Computed values

B–O bond cleavage in B(OH)$_2$-OSi(OH)$_3$ (a borosilicate glass cluster model) by HF$_2$⁻ in aqueous solution, explicit solvation by 3 further H2O, 1 mol dm⁻³ etchant, by an associative mechanism; B3LYP-D4/C-PCM (remark: this method missed its lab check; a lower path may exist); Gibbs free energy rise ΔG (25 °C, between the two barrier-defining points of ωB97M-V): 36.3 kJ mol⁻¹
organosilicate glass (SiCOH) in porous form (methyl:Si = 2:3, cell formula Si$_{27}$C$_{18}$O$_{45}$H$_{54}$), one Cl2 molecule, most favorable site in one cell, center to nearest glass atom 3.2 Å before insertion, shortest contact after insertion 2.79 Å for Cl–H; PBE0-D3(BJ) on r²SCAN+rVV10 geometries (remark: not checked against measurements; the glass is a bond-switching model; for the intact gas, which may also react with the glass); solution energy (relative to the free gas, negative if bound): -0.47 eV